Simulation summary

NbMoSe4 in P-6m2, -1.5% biaxial strain in the (0001) plane
functional: rev-vdW-DF2
calculated VBM–CBM gap: 0.00 eV

VOCl3 in P42/mnm, under 1.5 GPa
functional: HSEsol
calculated VBM–CBM gap: 1.99 eV

ordered In0.75Al0.25As in Cm, ordering with Cm symmetry, 46% of pairs unlike
functional: HSE06@PBE
calculated VBM–CBM gap: 0.82 eV

PbZnAg4La2 in R-3m, constrained to the La2Ag4ZnGa lattice
functional: GGA-PBE
calculated VBM–CBM gap: 0.00 eV

cubic barium titanium oxide in Pm-3m
functional: GGA-PBE
calculated VBM–CBM gap: 1.89 eV
experiment: band gap = 3.41 eV (thermal gap from high-temperature equilibrium conductivity (above 600 C), conductivity minimum vs PO2)

TiGe3O8 in Immm
functional: HSE
calculated VBM–CBM gap: 3.44 eV

CaBa2TeO6 in I4/m
functional: PBE0@PBE
calculated VBM–CBM gap: 6.20 eV

Hg5PbS3Se3 in Cm
functional: r²SCAN
calculated VBM–CBM gap: 0.19 eV

ordered W0.5Mo0.5N in P3m1, (0001) in-plane biaxial strain of +2.4%, no out-of-plane cell relaxation
functional: r²SCAN
calculated VBM–CBM gap: 0.00 eV

ordered Rb0.5Na0.5H in P4/mmm
functional: GW (G₀W₀@PBE)
calculated VBM–CBM gap: 4.22 eV

Au4LaCsO8 in I-4
functional: PBE+D3
calculated VBM–CBM gap: 1.26 eV

Sc2AlN3 in P-3m1, +3% uniaxial strain along [1-100]
functional: GGA-PBEsol
calculated VBM–CBM gap: 0.25 eV

PtGa2 in P4/mmm
functional: WC
calculated VBM–CBM gap: 0.00 eV
experiment: PtGa2 (CaF2 type, Fm-3m): band gap = 0 eV (a metal, no gap)

zinc-blende gallium(III) phosphide in F-43m
functional: GW (G₀W₀@PBE)
calculated VBM–CBM gap: 2.28 eV
experiment: band gap = 2.2 eV

Ni9Fe2Mn in P-3m1
functional: GGA-PBE
calculated VBM–CBM gap: 0.00 eV

zinc-blende CdSe in F-43m
functional: GW (G₀W₀@PBE)
calculated VBM–CBM gap: 1.42 eV
experiment: band gap = 1.7 eV (sphalerite, 300 K, direct)

AlSb (aluminium antimonide) in F-43m
functional: PBE+D3(BJ)
calculated VBM–CBM gap: 1.22 eV
experiment: band gap = 1.65 eV (indirect)

Cd3SSeTe in P3m1
functional: HSE
calculated VBM–CBM gap: 0.82 eV

Pt2Pd2GeSi3 in Pm, +4.5% shear strain between [100] and [010]
functional: GGA-PBE
calculated VBM–CBM gap: 0.00 eV

GaCdCuO3 in P3m1, under 8 GPa
functional: r²SCAN
calculated VBM–CBM gap: 0.00 eV

Cu2InGaO4 in P-3m1
functional: GGA-PBEsol
calculated VBM–CBM gap: 0.50 eV

GaAlBN3 in P3m1, at 12 GPa
functional: PBE+SOC
calculated VBM–CBM gap: 2.92 eV

ordered Cs0.5Rb0.5GeCl3 in Pm, [100] axis strained uniaxially by -0.8%
functional: revPBE+D3(BJ)
calculated VBM–CBM gap: 3.75 eV

ordered ZnS0.75Se0.25 in P3m1
functional: GLLB-SC
calculated VBM–CBM gap: 2.89 eV